Simulation summary

We ran AM05 on Rh5Co (space group P-3m1) (remark: doubtful: it includes the strain energy of another functional's geometry) and found that its ΔH_f is 0.0 eV atom⁻¹.
When a sheet of Sc2CF2 (space group R-3m) (2 layers) is calculated with r2SCAN+D3(BJ), the energy of cleavage is 0.3 J/m^2.
When a neutral Te vacancy (VTe) in a sheet of InGaSTe (36-atom simulation cell) is calculated with DFT (r2SCAN), the theoretical largest eigenvalue gap in the neighborhood of the Fermi level is 0.833 eV and the theoretical energy of the lowest unoccupied state relative to the highest occupied state is 0.833 eV.
We ran DFT (r2SCAN) on AgGaTe2 (space group I-42d) and found that its cell parameter a is 6.362 Å and its c-axis lattice parameter is 12.12 Å. As measured, it has a = 6.301, c = 11.96 Å (chalcopyrite, 298 K).
When the (100) surface plane of TiSiC2 (space group P-4m2) (4.8 Å thick film) is calculated with HSE12s (remark: doubtful), the WF is 4.7 eV.
We ran DFT (PBEsol) on the (110) surface plane of Ni2AuCu (space group P4mm) (5.7 Å thick film) and found that its average nearest-neighbor distance is 2.418 Å, its slab thickness d between the centres of the outermost atoms is 4.121 Å and its smallest interatomic separation is 2.301 Å.
We ran DFT (r2SCAN) on Mg2PdIn (space group P4/mmm) and found that its bulk modulus B is 76 GPa.
When N on the O site (N_{O}) (2-fold site) in Ba5V5O14 (space group P-3m1) (sublattice concentration 1/14) is calculated with OFR2 (remark: doubtful: it includes the strain energy of another functional's geometry), the substitution energy is 2.7 eV.
We ran hybrid DFT (HSE06) on I on the S site (IS) in CuHfNS (space group R-3m) (sublattice concentration 1/8) (remark: doubtful: it includes the strain energy of another functional's geometry) and found that its substitution energy is 2.5 eV.
We ran DFT (r2SCAN) on Y8ZnAl2 (space group C2/m) and found that its electronic DOS in a window of about ±0.4 eV centered on the Fermi energy is 0.962 states/eV per atom.
We ran HISS on the (11-20) surface plane of PbSnSe2 (space group R-3m) (4.3 Å thick film) and found that its electron affinity χ is 3.3 eV.
When In10N2AsP3Sb4 (space group Pm) is calculated with DFT (PBEsol), the ΔH_f is 0.1 eV atom⁻¹.
We ran optB88-vdW on Bi on the Sn site (BiSn) in MgLaSn (space group P6_3/mmc) (sublattice concentration 1/12) and found that its electronic DOS in a window of about ±0.4 eV centered on the Fermi energy is 0.357 states/eV per atom.
We ran PET-OMat-S (machine-learned potential) on CoPtZn2 (space group Fm-3m) (remark: without LO-TO splitting) and found that its highest-frequency Γ mode without LO–TO splitting is 214 cm^-1.
When SrLaSi3 (space group Cmcm) is calculated with PET-MAD-S 1.6 (machine-learned potential) (remark: without LO-TO splitting), the highest-frequency Γ mode without LO–TO splitting is 425 cm^-1.
We ran PBEsol+DMFT on Ba2La2CuAgO8 (space group Amm2) and found that its largest screened d-shell local moment in the paramagnetic phase is 0.000 Bohr magnetons and its max. d-shell μ_inst is 0.420 Bohr magnetons.
We ran r2SCAN+rVV10 on Nb on the Ta site (NbTa) in copper(II) tantalate (space group Imm2) (sublattice concentration 1/8) (remark: doubtful: it includes the strain energy of another functional's geometry) and found that its substitution energy is 0.7 eV.
We ran DFT (LDA) on the (001) surface plane of MnP-type platinum monosilicide (5.9 Å thick film) (remark: doubtful: it includes the strain energy of another functional's geometry) and found that its surface energy is 1.8 J/m^2.
When Ir on the vanadium site (Ir_{V}) in palmierite-type barium orthovanadate (sublattice concentration 1/8) is calculated with PBE0, the theoretical energy of the lowest unoccupied state relative to the highest occupied state is 3.742 eV.
When MoW3Os2Te8 (space group P1) is calculated with hybrid DFT (HSE06), the average bond length from W to its 9 closest atoms is 2.736 Å.
When a neutral interstitial N atom (N_{i}) in Hf9Re4O3 (space group P6_3/mmc) (32-atom simulation cell, with respect to the elemental phases) is calculated with DFT (PBEsol) (remark: doubtful: a label or description may not fit the structure that was computed), the defect formation enthalpy ΔH_f is -3.7 eV.
When BaAu2Sn (space group R-3m) is calculated with HSE12s, the electronic DOS in a window of about ±0.4 eV centered on the Fermi energy is 0.349 states/eV per atom.
When the (010) surface of MgCdSeTe (space group Cc) (4.4 Å film) is calculated with TM, the VBM depth below vacuum is 5.9 eV.
We ran DFT (LDA) on the (10-10) surface plane of Y3Ni2CuAl3 (space group P-62m) (18.1 Å thick film) and found that its WF is 3.3 eV.
We ran rVV10 on Mg on the Hf site (MgHf) (13-fold site) in Hf3Te2 (space group I4/mmm) (sublattice concentration 1/15) and found that its substitution energy is 0.7 eV.
We ran hybrid DFT (HSE06) on neutral Al on the Ba site (AlBa) in BaAu2GaAl (space group I-4m2) (25-atom simulation cell) and found that its electronic DOS in a window of about ±0.4 eV centered on the Fermi energy is 0.385 states/eV per atom.
When the (110) surface plane of ZrAu2Ga (space group Fm-3m) (9.3 Å thick film) is calculated with hybrid DFT (HSE06) (remark: doubtful: it includes the strain energy of another functional's geometry), the surface energy is 1.2 J/m^2.
We ran PBEsol+D3(BJ) on Sb on the Zn site (SbZn) in CdZnSeTe (space group I2_12_12_1) (sublattice concentration 1/8) and found that its theoretical largest eigenvalue gap in the neighborhood of the Fermi level is 0.544 eV and its theoretical energy of the lowest unoccupied state relative to the highest occupied state is 0.000 eV.
We ran r2SCAN+rVV10 on a neutral Nb vacancy (VNb) in tetragonal perovskite SrNbO3 (space group I4/mcm) (30-atom simulation cell) and found that its electronic DOS in a window of about ±0.4 eV centered on the Fermi energy is 0.089 states/eV per atom.
We ran MACE-MPA-0 (machine-learned potential) on LaAg2Al2 (space group I4/mmm) and found that its bulk modulus B is 70 GPa.
We ran hybrid DFT (HSE06) on Hf6VBi2 (space group P31m) and found that its electronic DOS in a window of about ±0.4 eV centered on the Fermi energy is 0.573 states/eV per atom.
When the (101) surface of Rb2TeBr6 (space group I4/m) (18.6 Å film) is calculated with hybrid DFT (HSE06), the surface energy is 0.0 J/m^2.